MgSc4C2S (P-6m2, #187)
functional: OFR2
N(E) within ~0.4 eV of E_F: 0.485 states/eV per atom

chalcopyrite CuBSe2, (110) slab, film 3.7 angstroms in thickness
functional: HSE06
mean nearest-neighbour distance: 2.046 Å
film thickness (nucleus to nucleus): 3.044 Å
shortest interatomic contact: 1.939 Å

HfZrTiNi4P4 (Pm, #6)
functional: SevenNet-0 (machine-learned potential)
K_0: 163 GPa

USeO5 (P21/m), P substituting for O (site 1 of 3), 1 in 20
functional: HSE06+D3(BJ)
calculated largest eigenvalue gap in the neighborhood of the Fermi level: 1.655 eV
calculated highest occupied to lowest unoccupied eigenvalue gap: 1.655 eV
cell spin magnetic moment: 1 μ_B
maximum atom-resolved spin moment: 0.345 μ_B

Rh3Ga (Pmmn), (100) surface, 8.7 Å film
functional: SOGGA
N(E) within ~0.2 eV of E_F: 1.180 states/eV per atom

BaMgBi2 (P4/nmm), (100) surface, 9.3 Å film
functional: TASK
IP: 3.25 eV

perovskite YGaO3, Ba_Y, 1 of 8 replaced
functional: r2SCAN
cell spin magnetic moment: 1 μ_B
maximum atom-resolved spin moment: 0.227 μ_B

Pd13Si2 (P-1, #2), Ge_Si, 1 of 4 replaced
functional: r2SCAN+SOC
remark: doubtful: it includes the strain energy of another functional's geometry
ΔE_sub: 0.63 eV

anti-ReO3 Cu3N
functional: MS-B86bl
calculated highest occupied to lowest unoccupied eigenvalue gap: 0.162 eV

YPtPdIn (F-43m), (110) surface, 9.5 Å film
functional: HSEsol
calculated band gap: 0.00 eV

WO3 (P-42_1m, #113), Ir_W, 1 of 8 replaced
functional: AM05
remark: doubtful: the moment doesn't fit the electron count, so bands are partly filled on this k-mesh
cell spin magnetic moment: 2.334 μ_B
maximum atom-resolved spin moment: 0.900 μ_B

ZrSnTeS3, free-standing 2D crystal
functional: PBEsol
remark: doubtful
work function Φ: 5.60 eV

RhPt4Al5 (P4/m), neutral N interstitial, 30-atom cell
functional: HSE06
N(E) within ~0.4 eV of E_F: 0.221 states/eV per atom

LiSr4Ta3O12 (Im-3m, #229)
functional: vdW-DF-C09
remark: doubtful: it includes the strain energy of another functional's geometry
formation energy from the elements: -3.29 eV/atom

Rb2YScS4, thin (11-20)-oriented layer, t ≈ 8 Å, outermost Rb atoms replaced with Na
functional: HSE12
calculated smallest valence-to-conduction band gap at the same k-point: 3.824 eV

Hf2GeN (P63/mmc)
functional: PET-MAD-S 1.6 (machine-learned potential)
K_0: 182 GPa